* Ruddlesden-Popper Ba2ZrO4 [I4/mmm], +3% shear strain between [001] and [100]: SevenNet-l3i5 (machine-learned potential) strain energy 2.345 meV atom⁻¹, τ 1.421 GPa
* tetragonal ordered WFe3Si0.5Ge1.5 [No. 107], -2.4% biaxial strain parallel to (001): PET-OMAD-S (machine-learned potential) strain energy 16.44 meV atom⁻¹, average in-plane stress (tensile positive) -9.668 GPa
* tetragonal In2Mg5Pd [No. 139], +0.5% biaxial strain parallel to (001): PBEsol strain energy 0.266 meV atom⁻¹, average in-plane stress (tensile positive) 0.497 GPa
* tetragonal In3Pu [No. 123], (001) in-plane biaxial strain of +2.4%, no out-of-plane cell relaxation: PBEsol (remark: not the ground state; doubtful) strain energy 11.94 meV atom⁻¹